Compound  Symmetry  System  Functional  Remark  Result
GeSi3C  Cm, monoclinic  neutral carbon vacancy (next to 1 Ge and 3 Si), 40 atoms per supercell, pure elements as reference  PBEsol  -  formation energy E_f -1.68 eV
AlGa3In4P8  Pm, monoclinic  neutral gallium vacancy (site 2 of 3), 32 atoms per supercell, pure elements as reference  r²SCAN  -  formation energy E_f 4.55 eV
Cu2Ag3Co  P3m1, trigonal  -  EAM (force field)  -  atomic volume 14.7 Å³ per atom
AlCaSiN3  P21, monoclinic  neutral silicon vacancy, simulation box of 36 atoms  PBEsol  -  total spin moment per cell 4 μB; maximum spin magnetic moment on a single atom 0.618 μB
GaCo2AgF8  Cmmm, orthorhombic  neutral gallium antisite on the cobalt site, 24 atoms per supercell, pure elements as reference  HSE06  not the ground state; doubtful: it includes the strain energy of another functional's geometry  formation energy E_f 1.88 eV
Zr5Sb3  P63/mcm, hexagonal  neutral antimony antisite on the zirconium site (8-fold site), simulation box of 48 atoms  SCAN+rVV10  -  DOS within ~0.4 eV of EF 0.770 states/eV per atom
V2MoCr  Fm-3m  Nb substituting for Mo, 1 in 8  BLYP  -  DOS within ~0.4 eV of EF 0.993 states/eV per atom
NdRh2B2C  I4/mmm  -  r²SCAN  -  atomic volume 12.7 Å³ per atom
moncheite (PtTe2)  -  tin replacing tellurium, 1 of 18 replaced  r2SCAN+D3(BJ)-ATM  -  energy of substitution -0.22 eV
SnCr4S8  F-43m, cubic  (001) face, 10.0-Å-thick slab  TM  -  calculated band gap Eg 0.00 eV
CoLiNa2H6  Fm-3m, cubic  (110) face, 4.9-Å-thick slab  LDA  -  E_vac − E_CBM 2.15 eV
Au2Pd2V  I4/mmm, tetragonal  (110) face, 7.8-Å-thick slab  r²SCAN  -  surface energy 1.52 J/m^2
PtZrGe  Pnma, orthorhombic  -  optB88-vdW  -  DOS within ~0.4 eV of EF 0.299 states/eV per atom
Pt3PdCo8Ni4  P3m1, trigonal  -  PBEsol  -  density 12.26 g/cm³; mean nearest-neighbour distance 2.454 Å; unit cell dimension a 5.170 Å; c 8.180 Å; average distance from Pd to its 12 nearest neighbors 2.620 Å; average distance from Pt to its 12 nearest neighbors 2.616 Å
Sr3Al2SnO9  P-3m1  -  PBEsol  -  DOS within ~0.4 eV of EF 0.582 states/eV per atom
Ga7Te10  R32, rhombohedral  lithium replacing tellurium (site 3 of 5), 1 of 20 replaced  optB88-vdW  doubtful: it includes the strain energy of another functional's geometry  energy of substitution -0.09 eV
RhMn3Nb2  P63/mmc, hexagonal  copper replacing rhodium, 1 of 6 replaced  HSE06  -  energy of substitution 1.16 eV
Mn2InBiO6  R3, rhombohedral  arsenic replacing bismuth, 1 of 4 replaced  r²SCAN  -  energy of substitution 1.35 eV
Ti3NbO8  Immm, orthorhombic  neutral titanium vacancy (site 2 of 2), simulation box of 36 atoms  r²SCAN  -  average nearest-neighbor outward relaxation at the defect site 0.136 Å; largest displacement magnitude among host-lattice atoms 0.235 Å
reidite (ZrSiO4)  -  potassium replacing zirconium, 1 of 4 replaced  r²SCAN  -  energy of substitution 13.27 eV
Ga2SSe2  Imm2, orthorhombic  -  TASK  -  calculated max. energy gap near EF 2.623 eV; calculated HOMO-LUMO energy gap ΔEHL 2.623 eV
tetragonal SiS2  I-42d  -  PBEsol  -  calculated max. energy gap near EF 2.909 eV; calculated HOMO-LUMO energy gap ΔEHL 2.909 eV
Mg2SSe  I-42d, tetragonal  (110) face, 12.3-Å-thick slab  GAM  -  surface energy 0.50 J/m^2
Zn2Ba3P4  C2/m, monoclinic  (010) face, 8.6-Å-thick slab  r²SCAN  -  surface energy 0.74 J/m^2